Computed values

formula & case & functional & remark & result \\
\hline
bilayer of α-In2Se3-type Ga2Se3 (fourfold side down) on α-In2Se3-type Ga2Se3 (fourfold side up) in AcBbA BaAcB stacking & stacking listed bottom to top, anions in uppercase & rev-vdW-DF2 & not checked against measurements; sensitive to the choice of valence shells & spacing of the atomic planes bounding the van der Waals gap 3.255 angstrom \\
SiH2F2(ads) → SiH2F(ads) + F(ads) on Si-terminated CoSi2(111) & - & rev-vdW-DF2 & this method missed its lab check & forward activation barrier from the adsorbed reactant 0.87 eV; Ea,app (from the gas-phase reactant) 0.65 eV \\
a-InZnO (In:Zn = 1:2) & In atom (neighbours O at 2.09, 2.09, 2.10 and 2.19 Å; nearest metal Zn at 2.99 Å; 2.03 Å from the defect) with the most spin in its sphere at an O vacancy (charge +1; the missing O was bonded to 2 In and 2 Zn; nearest metals In at 2.0 Å, Zn at 2.1 Å, In at 2.2 Å, Zn at 2.9 Å and Zn at 3.5 Å) & LAK on r2SCAN geometries & a learned potential made the glass; it may ionize in a larger cell; this form is never the stable one in HSE06 & s contribution to the local spin moment in the PAW sphere 0.041 electrons; p spin population ρp inside the atom's PAW sphere 0.043 electrons; d-projected spin population within the atomic PAW sphere 0.010 electrons \\
4L WS2 (AbA/BcB/AbA/BcB) & anions in capital letters, lowest plane first, electric field D/ε0 applied along the stacking axis, positive bottom to top, atoms not allowed to move & r2SCAN+rVV10 & not checked against measurements & αzz/ε_0 (out-of-plane electronic polarizability per area, from the slope of potential step vs. field) 20.40 angstrom \\